Computed values

Task: estimate the r2SCAN meta-GGA result for RbInSn2 in P212121.
Answer: ρ 5.44 g/cc, E_hull (compound itself excluded from the hull) 22 meV per atom and E_coh per atom 2.66 eV/atom